Calculated properties

The (10-10) surface of Sr5Mg (P-62m) (18.2 Å film) was studied in DFT (r2SCAN), where its mean distance to the closest neighbouring atom equals 3.888 Å, its extent of the slab's atomic coordinates along the surface normal equals 17.04 Å and its closest atom–atom distance equals 3.720 Å.

Within DFT (PBEsol), a (100) film of RhPt5 (about 10 Å thick, with Ni for the outermost Pt) is found to have a mean distance to the closest neighbouring atom of 2.562 Å, a vertical distance between the top and bottom atoms of 7.458 Å and a minimum distance d_min from a substitution site to any atom in the rest of the slab of 2.489 Å.

Within DFT (PBEsol), a (100) film of Hf2IrSi2 (about 8 Å thick (on the ordered crystal's own axes), with Ru for the outermost Ir) is found to have a mean distance to the closest neighbouring atom of 2.514 Å, a vertical distance between the top and bottom atoms of 6.017 Å and a minimum distance d_min from a substitution site to any atom in the rest of the slab of 2.329 Å.

A (100) film of SrAg5In (about 7 Å thick, with Hg for the outermost Ag) was studied in DFT (PBEsol), where its mean distance to the closest neighbouring atom equals 2.872 Å, its vertical distance between the top and bottom atoms equals 6.643 Å and its minimum distance d_min from a substitution site to any atom in the rest of the slab equals 2.893 Å.

Within DFT (PBEsol), Co4Ni(010) (Immm) (3.5 Å film) is found to have a mean distance to the closest neighbouring atom of 2.353 Å, an extent of the slab's atomic coordinates along the surface normal of 1.761 Å and a closest atom–atom distance of 2.348 Å.

BaAg2SiS2Te2(100) (C2) (10.7 Å film) was studied in DFT (r2SCAN), where its mean distance to the closest neighbouring atom equals 2.495 Å, its extent of the slab's atomic coordinates along the surface normal equals 10.71 Å and its closest atom–atom distance equals 2.111 Å.

LaBi2Sb2(001) (Cmcm) (9.5 Å film) was studied in DFT (PBEsol), where its mean distance to the closest neighbouring atom equals 3.027 Å, its extent of the slab's atomic coordinates along the surface normal equals 9.105 Å and its closest atom–atom distance equals 2.940 Å.

Within DFT (r2SCAN), SrLa5Au6(010) (Cmmm) (7.9 Å film) is found to have a mean distance to the closest neighbouring atom of 3.155 Å, an extent of the slab's atomic coordinates along the surface normal of 5.449 Å and a closest atom–atom distance of 3.096 Å.

A (001) film of AgNiO2 (about 7 Å thick (on the ordered crystal's own axes), with Cu for the outermost Ag) was studied in DFT (PBEsol), where its mean distance to the closest neighbouring atom equals 1.890 Å, its vertical distance between the top and bottom atoms equals 5.215 Å and its minimum distance d_min from a substitution site to any atom in the rest of the slab equals 1.891 Å.

Within DFT (PBEsol), the (111) surface of PuGe3 (Pm-3m) (4.8 Å film) (remark: not the ground state) is found to have a mean distance to the closest neighbouring atom of 2.843 Å, an extent of the slab's atomic coordinates along the surface normal of 2.737 Å and a closest atom–atom distance of 2.802 Å.

Within DFT (r2SCAN), the (10-10) surface of Nb2CuZn3 (P63/mmc) (13.0 Å film) is found to have a mean distance to the closest neighbouring atom of 2.545 Å, an extent of the slab's atomic coordinates along the surface normal of 11.87 Å and a closest atom–atom distance of 2.438 Å.

The (111) surface of PdIn2 (Fm-3m) (11.0 Å film) was studied in DFT (r2SCAN), where its mean distance to the closest neighbouring atom equals 2.746 Å, its extent of the slab's atomic coordinates along the surface normal equals 8.999 Å and its closest atom–atom distance equals 2.738 Å.